| Compound | Symmetry | System | Functional | Result |
|---|---|---|---|---|
| SnSi₅C₆ | No. 156 | -1.6% biaxial strain in the (0001) plane | GFN1-xTB (tight binding) | energy relative to the unstrained cell 9.475 meV/atom; mean in-plane stress, positive in tension -8.383 GPa |
| ordered ZnSe₀.₁₂₅Te₀.₈₇₅ | No. 156 | -3% biaxial strain in the (10-10) plane | PET-OMAD-S (machine-learned potential) | energy relative to the unstrained cell 14.38 meV/atom; mean in-plane stress, positive in tension -2.870 GPa |
| ordered Sn₂.₅Ge₀.₅Si₂C | No. 8 | -2% biaxial strain in the (001) plane | PET-MAD-S 1.6 (machine-learned potential) | energy relative to the unstrained cell 9.150 meV/atom; mean in-plane stress, positive in tension -3.410 GPa |
| ordered W₀.₇₅Mo₀.₂₅S₁.₂₅Se₀.₇₅ | No. 156 | +0.8% uniaxial strain along [11-20] | CHGNet 0.3.0+D3(BJ) (machine-learned potential) | energy relative to the unstrained cell 0.356 meV/atom; uniaxial stress, positive in tension 0.751 GPa |